formula, symmetry, system, functional, remark, result
gaseous Hf(OSiH2OSiH2I)I3, -, -, ωB97X-D3(BJ), -, total dipole moment 4.76 D
reaction RuCp2* + O* → Ru(cyclo[CCHCHCHCH])(Cp)* + OH* on Ru(0001) precovered with 10.1 O per nm², -, 1.59 nm² cell, rev-vdW-DF2, -, "stretched C-H bond length in the TS geometry (bond breaking) 1.34 Å; r(H···O) of the newly forming bond in the transition structure 1.38 Å; abs(ν_imag) at the TS, rigid slab 1298 1/cm; net atomic Bader charges summed over the adsorbate in the transition state 0.02 e; ZPE(TS) − ZPE(reactant state) -0.16 eV"
3C-CSi, -, "As at the C position (AsC), charge +1, no free-carrier scattering", PBEsol (partly with r²SCAN force constants) + T-matrix and Boltzmann transport, the same calculation in r2SCAN missed its lab check on dopants that give free carriers; the defect's scattering is probably a little low; may not be converged in the phonon mesh, concentration of defects at which the phonon thermal conductivity at room temperature falls by 10% 2.3e+18 cm⁻³; concentration of defects at which the phonon thermal conductivity at room temperature falls by 50% 6e+19 cm⁻³
aqueous cleavage of the P-O bond of PO(OH)2-OPO(OH)2 (a cluster model of phosphosilicate glass) by water (helped by H3PO4), -, "3 further explicit waters, etchant at 1 mol/L, direct path with no adduct", ωB97M-V/SMD//B3LYP-D4, this method missed its lab check, Gibbs free energy of the reactant complex relative to the separated reactants at 25 °C -37.1 kJ mol⁻¹; free-energy barrier from the separated reactants for forming one P–O bond and cleaving another P–O bond with 2 hydrogen transfers at 25 °C 77.2 kJ mol⁻¹; ΔGPC relative to isolated reactants (T = 25 °C) -60.0 kJ mol⁻¹
Al(CH₃)₂* + WOF₄* → Al(CH₃)₂F* + WOF₃* on W(110), -, -, rev-vdW-DF2, this method puts whole depositions too far uphill; a bond is so stretched that an adsorbate may be little more than its pieces, "reaction energy relative to isolated adsorbed species, without coadsorbate interactions -1.36 eV"
polar orthorhombic HfO₂ (space group Pca2_1) with 6.25% of the cations replaced by Lu and 6.25% by Nb, -, "stress-free, one quasi-random Hf28Lu2Nb2O64 cell, uniform polarization reversal with the polar and spacer layers swapping roles", DFT (PBEsol), not checked against measurements, total energy change on polarization reversal with the dopant configuration frozen -0.9 meV per formula unit; Ps = ΔP/2 along the c axis 54.5 μC cm⁻²
L12 ScIr3, Pm-3m, r2SCAN structure, r²SCAN + Boltzmann transport with a constant mean free path, this method missed its lab check, "ordinary RH (295 K, B → 0) 0.509 ×10⁻¹⁰ m³/C"
CH₃C adsorbed on Co/Si-terminated CoSi(100), -, 1.17 nm² cell, rev-vdW-DF2, not checked against measurements, "adlayer formation energy per adsorbate at 7.7/nm², with gaseous CH₄ and H₂ as reference states 2.29 eV"
SiClF(a) → SiCl(a) + F(a) step on the C49-TiSi₂(021) slab terminated by Si (bulk cell with a < c < b), -, -, harmonic transition-state theory on rev-vdW-DF2, this method missed its lab check on barriers, "log10 kf(200 °C) in s⁻¹ 4.0; log10 kf(300 °C) in s⁻¹ 5.6; log10 kf(400 °C) in s⁻¹ 6.6; common logarithm of the rate constant of the back reaction in s⁻¹ per site, at 300 °C and unit coverages 3.8"
the gas-phase ion-pair formation e⁻ + IrOF2 → IrF2⁺ + O⁻ + e⁻, -, -, B2GP-PLYP-D3(BJ)//ωB97X-D3(BJ), not checked against measurements, thermochemical threshold Eth(0 K) 13.61 eV
c-Si, -, "Sb–N defect pair (Sb_Si–Nᵢ), charge 0, Cs symmetry, local vibrational mode: the 3rd highest of 3, mostly of atoms other than the defect's N", HSE06 at r²SCAN's lattice, -, "harmonic vibrational frequency (64-site supercell, single k-point) 588 1/cm"
a-Al₂O₃ (7.2 OH/nm²), -, "reaction [C5HF6O2]* + MoO2Cl2 → Cl* + [C5HF6O2]MoO2Cl at a full inhibitor layer of hexafluoroacetylacetone (enol) (bound by Hhfac + OH* → C5HO2F6* + H2O; 2.7 per nm²), less one molecule per cell,, 1.11 nm² cell, gas at 10 Pa", transition-state theory on ωB97M-V//r²SCAN+rVV10, "not checked against measurements; from a constrained structure, not a true saddle; one patch of a glass that a learned potential made; the constraint may raise the top; the products lie above the transition state; the slab has a lower form; with estimated vibrations", decadic logarithm of the rate coefficient in s⁻¹ for reaction out of the adsorbed state at 400 °C 4.1